Calculated properties

[optB88-vdW] LaY5As6 [C2/m], (010) surface plane, 6.2 Å thick film: E_vac − EF = 3.9 eV
[DFT-PBEsol] La4Bi2AsN2 [C2/m], (010) surface plane, 6.2 Å thick film: E_vac − EF = 2.8 eV
[DFT-r2SCAN] Sr2MgAu, thin (110)-oriented layer, about 8 Å thick, orientation given in the ordered crystal's axes, with platinum in place of the outermost gold: E_vac − EF = 2.5 eV
[DFT-r2SCAN] CoGaGe [F-43m], (110) surface plane, 9.8 Å thick film: E_vac − EF = 4.7 eV
[DFT-r2SCAN] Rh6CoPt2 [C2/m], (100) surface plane, 21.6 Å thick film: E_vac − EF = 4.7 eV
[DFT-HSE06] CaZn [Pm-3m], (110) surface plane, 15.3 Å thick film: E_vac − EF = 3.1 eV
[DFT-HSE06] Pd7CuP2 [I4/mmm], (100) surface plane, 5.8 Å thick film: E_vac − EF = 4.7 eV
[DFT-HSE06] TiTa2 [I4/mmm], (110) surface plane, 9.3 Å thick film: E_vac − EF = 4.9 eV
[DFT-r2SCAN] Ca3Bi2Sb [P6_3/mcm], (10-10) surface plane, 14.3 Å thick film (remark: doubtful): E_vac − EF = 3.9 eV
[optB88-vdW] Y3RhIn2Al3 [P-62m], (10-10) surface plane, 18.5 Å thick film: E_vac − EF = 3.7 eV
[DFT-PBEsol] ScPd6Sn2 [P-62m], (10-10) surface plane, 12.9 Å thick film: E_vac − EF = 4.7 eV
[DFT (LDA)] Y3NiIn5, thin (10-10)-oriented layer, ≈13-Å-thick layer, indices in the ordered crystal's lattice basis: E_vac − EF = 3.9 eV